First-principles data

4H-carborundum [#186], substitutional Be impurity at the C site (BeC), 4H polytype, charge +1, spin 3/2, on the quasi-cubic site of C, about C3v symmetry, nucleus: Si with 3 C at 1.87 Å and 1 Be at 2.10 Å, 2.1 Å from the atom with the most spin, mean of 3 alike by HSE06 (remark: this charge is never the stable one; the isotropic part lacks core polarization) => weakest principal silicon-29 hyperfine coupling -17.7 MHz, middle principal silicon-29 HFC value by magnitude -17.8 MHz, ²⁹Si principal hyperfine coupling constant of largest magnitude -55.4 MHz
elemental silicon, complex formed by Ni in an interstitial position and a substitutional Ga dopant (Ni_i–Ga_Si), charge 0, spin 1/2, about Cs symmetry, nucleus: Si with 4 Si at 2.34 to 2.36 Å, 4.47 Å from the atom with the most spin, mean of 2 alike by HSE06 (remark: the isotropic part lacks core polarization) => weakest principal silicon-29 hyperfine coupling -5.24 MHz, middle principal silicon-29 HFC value by magnitude -5.93 MHz, ²⁹Si principal hyperfine coupling constant of largest magnitude -11.3 MHz